According to MACE-MPA-0 (machine-learned potential), the Ni-Au-Sn compound NiAu2Sn4 [C2/m] has an E_f of -0.18 eV atom⁻¹.

According to PET-MAD-S 1.6 (machine-learned potential), ZrTaBSn [P3m1] has an E_f of -0.54 eV atom⁻¹.

At the HSE level, Li4SnSiS6 [P1] (uniaxial [100] strain of +4.5%) shows a longest S–neighbour distance in the first coordination sphere of 2.616 Å and an avg. transverse strain εT of -1.252 %.

At the BLYP level, hcp Pd shows a lowest Γ-point phonon frequency excluding acoustic modes (imaginary reported as negative) of 48.00 cm-1.